Calculated properties

With PET-OMat-S (machine-learned potential), we obtain for trigonal LiRhS2 in No. 164 a heat of formation of -0.83 eV per atom.
Calculations on tetragonal Mg4Zn3In in No. 123 with vdW-DF-C09 yield a heat of formation of -0.03 eV per atom.
With LDA, we obtain for FePdAl2 in P4/mmm a heat of formation of -0.74 eV per atom.
Calculations on SrCa2Te3 in P-3m1 with GAM yield a heat of formation of -1.28 eV per atom.
With vdW-DF-C09, we obtain for monoclinic Au2SnS3 in No. 9 a heat of formation of -0.14 eV per atom.
With r²SCAN+D3(BJ), we obtain for rhombohedral MgZnTiSnO6 in No. 146 a heat of formation of -2.50 eV per atom.
With LDA, we obtain for CsRbAs2F8 in C2 a heat of formation of -2.60 eV per atom.
With r²SCAN+D3(BJ)-ATM, we obtain for triclinic CdAl2SeTe3 in No. 1 a heat of formation of -0.65 eV per atom.
Calculations on rhombohedral Fe2Ni2Al in No. 166 with SevenNet-0 (machine-learned potential) yield a heat of formation of -0.30 eV per atom.
Calculations on VNbC2 in P-6m2 with r²SCAN+SOC yield a heat of formation of -0.48 eV per atom.
With PBEsol, we obtain for tetragonal Hg2SiTe4 in No. 121 a heat of formation of -0.09 eV per atom.
With HSE06, we obtain for trigonal Hg2Zn in No. 164 a heat of formation of 0.06 eV per atom.
With r²SCAN+D3(BJ), we obtain for monoclinic Sr4SeSBr4 in No. 12 a heat of formation of -2.53 eV per atom.
Calculations on orthorhombic Sr3Ga4 in No. 71 with vdW-DF3-opt2 yield a heat of formation of -0.50 eV per atom.
Calculations on orthorhombic TiCuZnCd in No. 47 with HSE06 yield a heat of formation of 0.04 eV per atom.
Calculations on tetragonal RbBe4As3 in No. 123 with PBEsol yield a heat of formation of -0.25 eV per atom.